{"compound": "reaction Co(tmeda)Cl* → Co(tmeda)* + Cl* on Co/Si-terminated CoSi2(110)", "system": "tmeda: tetramethylethylenediamine", "method": "optB88-vdW//rev-vdW-DF2", "remark": "this method puts whole depositions too far uphill", "reaction energy for separately adsorbed reactants and products [eV]": -0.45}
{"compound": "decomposition of adsorbed Mo(NH₂)(PF₃)₂ to adsorbed Mo(PF₃)₂ and NH₂ over the Mo/N-terminated (001) surface of β-Mo₂N", "method": "optB88-vdW//rev-vdW-DF2", "remark": "this method puts whole depositions too far uphill", "reaction energy for separately adsorbed reactants and products [eV]": 0.24}
{"compound": "the reaction Ir(hfac)(CO)2* + O* → Ir(hfac)(CO)* + CO2* on Ir(100)", "system": "hfac: hexafluoroacetylacetonate", "method": "r2SCAN+rVV10//rev-vdW-DF2", "remark": "this method puts whole depositions too far uphill; a bond is so stretched that an adsorbate may be little more than its pieces", "reaction energy for separately adsorbed reactants and products [eV]": -0.15}
{"compound": "the reaction NH3* → NH2* + H* on Ru(0001) precovered with 2.9 PF3 per nm²", "system": "1.02 nm² cell", "method": "optB88-vdW//rev-vdW-DF2", "remark": "not checked against measurements", "reaction energy for separately adsorbed reactants and products [eV]": 0.03}
{"compound": "bond scission in adsorbed SiIOCH(CH₃)₂ yielding SiOCH(CH₃)₂* + I* on the Si/Ti-terminated (131) plane of the C54 polymorph of TiSi₂ (Miller indices for a < b < c)", "method": "r2SCAN+rVV10//rev-vdW-DF2", "remark": "not checked against measurements", "reaction energy for separately adsorbed reactants and products [eV]": -0.26}
{"compound": "amorphous Zn2SiO4", "system": "reaction Zn-O + HF → Zn-F + H-O of one molecule with one Zn-O bond, lowest found in a search over such bonds", "method": "PBE0-D3(BJ) on r2SCAN+rVV10 geometries", "remark": "the same calculation in r2SCAN+rVV10 missed its lab check on reaction energies; a learned potential made the glass; the search is unsure in glasses with a metal; the attacked bond doesn't fully break", "reaction energy ΔE referenced to the isolated molecule and the bare glass, negative if favorable [eV]": -1.60}
{"compound": "hydrogenated a-SiCN containing 21 atom % H (Si₄₆N₃₂C₂₆H₂₈ supercell)", "system": "reaction Si-N + HCl → Si-Cl + H-N of one molecule with one Si-N bond, single representative site, d(Si–N) = 1.73 Å, attacked Si coordination: 2 N + 2 C, leaving N coordination: 3 Si, ∠Si–N–Si = 121° and 122° to the breaking bond", "method": "rev-vdW-DF2 on r2SCAN+rVV10 geometries", "remark": "the same calculation in r2SCAN+rVV10 missed its lab check on reaction energies; the glass is a bond-switching model; this glass's gap and easiest reactions may be those of defects; the attacked bond doesn't fully break", "reaction energy ΔE referenced to the isolated molecule and the bare glass, negative if favorable [eV]": 1.48}
{"compound": "HCN* → CH* + N* on Si-terminated tetragonal WSi₂(112) with 12.1 N/nm² preadsorbed", "system": "in-plane cell area 1.24 nm²", "method": "optB88-vdW//rev-vdW-DF2", "remark": "not checked against measurements; the surface itself rearranges; the layer rearranges into a lower form than its reference; the layer rearranges into a higher form than its reference, and a lower one may exist; the layer has a lower arrangement that the search missed; may include a further rebuilding of the surface", "reaction energy for separately adsorbed reactants and products [eV]": -0.61}
{"compound": "organosilicate glass (SiCOH) with one methyl group to three Si (modelled as Si30C10O55H30)", "system": "reaction Si-CH3 + H2S → Si-SH + CH4 of one molecule with one Si-CH3 bond, at one 1.84 Å bond picked for a low transition state, with the attacked Si bonded to 3 O and 1 C, and the leaving C to 3 H and 1 Si at angles of 111°, 111° and 111° to the bond", "method": "PBE0-D3(BJ) on r2SCAN+rVV10 geometries", "remark": "the same calculation in r2SCAN+rVV10 missed its lab check on reaction energies; the glass is a bond-switching model", "net reaction energy (zero at infinitely separated molecule and glass, byproduct evolved as free gas, exothermic negative) [eV]": -0.65}
{"compound": "reaction tmeda* → CH3N(CH2)CH2CH2N(CH3)CH3* + H* on Al-terminated Ni2Al3(10-11)", "system": "tmeda: tetramethylethylenediamine", "method": "optB88-vdW//rev-vdW-DF2", "remark": "not checked against measurements", "reaction energy for separately adsorbed reactants and products [eV]": -0.59}
{"compound": "splitting of HCOOH* into HCO* and OH* on the (321) face of molybdenum with preadsorbed fluorine at 10.8 × 10¹⁴ cm⁻²", "system": "in-plane cell area 1.11 nm²", "method": "rev-vdW-DF2", "remark": "not checked against measurements; the layer rearranges into a higher form than its reference, and a lower one may exist", "reaction energy for separately adsorbed reactants and products [eV]": -0.99}
{"compound": "amorphous SrTiO₃ network", "system": "reaction Sr-O + HF → Sr-F + H-O of one molecule with one Sr-O bond, a 2.54-Å bond chosen so that the product is low in energy, with 7 O on the attacked Sr and 1 Ti plus 3 Sr on the leaving O at 100°, 104° and 146° to the bond", "method": "r2SCAN on r2SCAN+rVV10 geometries", "remark": "the same calculation in r2SCAN+rVV10 missed its lab check on reaction energies; a learned potential made the glass; other bonds change too; the search is unsure in glasses with a metal; the molecule falls apart with no barrier; the attacked bond doesn't fully break", "reaction energy ΔE referenced to the isolated molecule and the bare glass, negative if favorable [eV]": -2.01}
{"compound": "fluorinated (1̄11) surface of monoclinic HfO₂ with 18.3 F atoms per nm²", "system": "ligand transfer F* + CH3COOH → CH3COO* + HF, which hands CH3COO to a top Hf atom (originally bonded to 5 F and 3 O), surface area of 1.31 nm² per cell", "method": "r2SCAN+rVV10", "remark": "not checked against measurements; other bonds change too; the ligand ends on another atom; the starting site has a lower form; the surface is metastable, as it has a lower form", "ΔEr from isolated reactants to desorbed products [eV]": -0.63}
{"compound": "Si(110) with a single fluorine atom chemisorbed on each first-layer silicon atom", "system": "etch step (*Si)(*SiF)SiF2 + F(g) → (*SiF)SiF3 + *Si• (F• breaking the Si-Si back bond; once the site has reacted with 1 F2), simulation cell of 1.25 nm²", "method": "HSE06-D3(BJ)//r2SCAN+rVV10 with a ωB97M-V cluster correction", "remark": "not checked against measurements", "E(product) − E(separated reactants) [eV]": -4.12}
{"compound": "TiN(111) terminated by a full NH layer at the next N lattice sites", "system": "reaction N-H* + WF6 → N-WF5* + HF (first ligand exchange), A = 0.93 nm² per surface cell", "method": "RPBE//r2SCAN+rVV10", "remark": "not checked against measurements; a structure isn't fully relaxed", "reaction energy ΔE, separated reactants → adsorbed products (before desorption) [eV]": 1.35, "E_des (product) [eV]": 0.29}
{"compound": "reaction TiCpCl2* → TiCl2* + (Cp)* on Si/Ti-terminated Ti5Si3(0001)", "method": "RPBE//rev-vdW-DF2", "remark": "this method puts whole depositions too far uphill; the program warned about an electronic state; an adsorbate's ring lies on the surface, and has nearly left its metal", "reaction energy for separately adsorbed reactants and products [eV]": 0.03}
{"compound": "reaction Ni(tmeda)Cl* + AlH(CH3)2Cl* → Ni(tmeda)(CH3)Cl* + AlH(CH3)Cl* on Al-terminated NiAl(100)", "system": "tmeda: tetramethylethylenediamine", "method": "rev-vdW-DF2", "remark": "this method puts whole depositions too far uphill; a bond is so stretched that an adsorbate may be little more than its pieces", "reaction energy for separately adsorbed reactants and products [eV]": 0.80}
{"compound": "amorphous Si₄₀O₇₀ cell representing SiOₓ at x = 1.75", "system": "reaction Si-O + HCl → Si-Cl + H-O of one molecule with one Si-O bond, a single typical 1.62 Å bond between the attacked Si (bound to 4 O) and the leaving O (bound to 2 Si, bond angle 127°)", "method": "PBE0-D3(BJ) on r2SCAN+rVV10 geometries", "remark": "the same calculation in r2SCAN+rVV10 missed its lab check on reaction energies; the glass is a bond-switching model", "reaction energy ΔE referenced to the isolated molecule and the bare glass, negative if favorable [eV]": 1.18}
{"compound": "hydroxylated α-cristobalite SiO₂(101) with 4.9 single silanols per nm²", "system": "reaction O-H* + Mn(iPr-amd)2 → O-Mn(iPr-amd)* + HiPr-amd (first ligand exchange; iPr-amd = N,N'-diisopropylacetamidinato), A = 1.63 nm² per surface cell", "method": "HSE06-D3(BJ)//r2SCAN+rVV10", "remark": "not checked against measurements; a second program differs on some of this step's energies", "reaction energy after desorption of the gaseous product, relative to the separated reactants [eV]": -0.87, "reaction energy ΔE, separated reactants → adsorbed products (before desorption) [eV]": -1.77, "E_des (product) [eV]": 0.90}
{"compound": "SiBrCl₂* → SiBrCl* + Cl* elementary reaction on Si-terminated ZrSi₂ ((021) facet, axes c < a < b)", "method": "optB88-vdW//rev-vdW-DF2", "remark": "not checked against measurements", "reaction energy for separately adsorbed reactants and products [eV]": -0.61}
{"compound": "NH₂/NH-terminated β-Si₃N₄(0001) (6.0 and 6.0 nm⁻², respectively)", "system": "etch step (*N)2(*NH)Si(NH2) + HCl(g) → (*N)2(*NH)SiCl + NH3(g) (HCl replacing NH2), surface area of 1.50 nm² per cell", "method": "rev-vdW-DF2//r2SCAN+rVV10", "remark": "not checked against measurements", "ΔEr from isolated reactants to desorbed products [eV]": -0.43, "reaction energy before product desorption, relative to the separated reactants [eV]": -0.67, "reaction energy of the product desorption step [eV]": 0.24}
{"compound": "β-PbF2(111)", "system": "ligand transfer F* + AlCl(CH3)2 → Cl* + AlF(CH3)2, which hands Cl to a top Pb atom (originally bonded to 7 F), 1.35 nm² cell", "method": "RPBE//r2SCAN+rVV10", "remark": "not checked against measurements; may include a rearrangement of the surface", "ΔEr from isolated reactants to desorbed products [eV]": 0.61}
{"compound": "hydroxylated (111) surface of bixbyite-type In₂O₃, bearing 3.4 bridging OH groups per square nanometre", "system": "reaction OH* + HCOOH → O2CH* + H2O (surface group's replacement), A = 1.78 nm² per surface cell", "method": "RPBE//r2SCAN+rVV10", "remark": "not checked against measurements", "overall reaction energy at the best site found, separated reactants to separated products [eV]": -0.51}
{"compound": "splitting of H₂* into 2 H* on Si-terminated TaSi₂(101̄2) with Cl precoverage of 5.2 per nm²", "system": "in-plane cell area 1.53 nm²", "method": "r2SCAN+rVV10//rev-vdW-DF2", "remark": "not checked against measurements", "reaction energy for separately adsorbed reactants and products [eV]": -0.52}
{"compound": "dissociation of adsorbed CO into adsorbed C and O atoms on the Al/Ru-terminated RuAl(110) surface", "method": "RPBE//rev-vdW-DF2", "remark": "not checked against measurements", "reaction energy for separately adsorbed reactants and products [eV]": 0.45}
{"compound": "amorphous hydrogenated silicon-rich nitride (SiN:H) with 13 atomic percent hydrogen (simulation cell Si₅₂N₅₆H₁₆)", "system": "reaction Si-H + HBr → Si-Br + H2 of one molecule with one Si-H bond, attacked Si[1H, 2N, 1Si] on a typical 1.48 Å bond, leaving H[1Si]", "method": "rev-vdW-DF2 on r2SCAN+rVV10 geometries", "remark": "the same calculation in r2SCAN+rVV10 missed its lab check on reaction energies; the glass is a bond-switching model", "net reaction energy (zero at infinitely separated molecule and glass, byproduct evolved as free gas, exothermic negative) [eV]": -0.10}
{"compound": "the reaction MoOI3* → MoOI2* + I* on Si-terminated Mo5Si3(110)", "method": "rev-vdW-DF2", "remark": "this method puts whole depositions too far uphill", "reaction energy for separately adsorbed reactants and products [eV]": -1.02}
{"compound": "the reaction SiH4* + Br* → SiH3* + HBr* on Si-terminated Mo3Si(110) precovered with 7.4 Br per nm²", "system": "1.35 nm² cell", "method": "rev-vdW-DF2", "remark": "not checked against measurements; the layer rearranges into a higher form than its reference, and a lower one may exist; an adsorbed state may be short-lived", "reaction energy for separately adsorbed reactants and products [eV]": 0.42}
{"compound": "reaction Zr(C₂H₅)F₃* → Zr(C₂H₄)F₃* + H* on Al-terminated D023-ZrAl₃(110)", "method": "rev-vdW-DF2", "remark": "this method puts whole depositions too far uphill", "reaction energy for separately adsorbed reactants and products [eV]": 0.05}
{"compound": "the reaction CH3CH* → CH3C* + H* on Rh(100)", "method": "rev-vdW-DF2", "remark": "not checked against measurements", "reaction energy for separately adsorbed reactants and products [eV]": -0.81}
{"compound": "bare rutile GeO2(110)", "system": "etch step *GeBr2 + HBr(g) → *GeBr2-Br + H (on 1 O) (HBr splitting its H-Br bond; once the site has reacted with 2 HBr), 1.07 nm² cell", "method": "rev-vdW-DF2//r2SCAN+rVV10", "remark": "not checked against measurements; other bonds change too; sensitive to the slab's thickness; the product isn't quite the equation's", "E(product) − E(separated reactants) [eV]": 0.19}
{"compound": "surface reaction TaF₅_ad → TaF₄_ad + F_ad on Al-terminated Al₃Ta(110) in the presence of 2.9 coadsorbed I per nm²", "system": "in-plane cell area 1.4 nm²", "method": "RPBE//rev-vdW-DF2", "remark": "this method puts whole depositions too far uphill; an adsorbed state may be short-lived", "reaction energy for separately adsorbed reactants and products [eV]": -0.27}